compound & symmetry & functional & result \\
\hline
Br2I2In2Pb & #12 & r²SCAN+rVV10 & hole effective mass at 11° from the a* axis 0.26 m0; effective mass of holes in the b direction 2.6 m0; effective mass of holes at 11° to the c-axis 3.0 m0 \\
strontium tin selenide SrSn4Se8 & #166 & r²SCAN+rVV10 & interband contribution to ε2 at 0.5 eV 7.0; interband contribution to ε2 at 0.75 eV 1.5; interband contribution to ε2 at 1 eV 0.92; interband contribution to ε2 at 1.25 eV 0.36; interband contribution to ε2 at 1.5 eV 0.07; interband contribution to ε2 at 2 eV 1.7 \\
potassium neptunium plutonium telluride K2NpPuTe4 & #10 & r²SCAN+rVV10 & site-resolved magnetic moment (Np) 3.83 μB; site-resolved magnetic moment (Pu) 5.01 μB \\
Ti6TaMo2 intermetallic & #12 & r2SCAN & orbital-resolved DOS at EF for Ti 3d (eV⁻¹ per Ti atom) 1.17; orbital-resolved DOS at EF for Ta 5d (eV⁻¹ per Ta atom) 0.77; orbital-resolved DOS at EF for Mo 4d (eV⁻¹ per Mo atom) 0.47 \\